formula & case & theory & remark & result \\
\hline
gas-phase reaction TiCp(OMe)3 + H2O → TiCp(OH)(OMe)2 + MeOH & - & PBE0-D3(BJ) & not checked against measurements & ΔH_rxn at 298 K 12.1 kJ/mol; molar reaction entropy Δ_rS_m at 298 K and 1 bar 8 J/(mol K) \\
low-density a-InGaZnO4 (ρ = 5.24 g/cm³) & O atom (bonded to 1 In and 2 Ga at 1.86 to 2.17 Å), no defects, quench #8 & HSE06 on r2SCAN geometries & such values missed their lab check; a learned potential made the glass & nuclear quadrupole coupling constant C_Q of ¹⁷O 5.70 MHz \\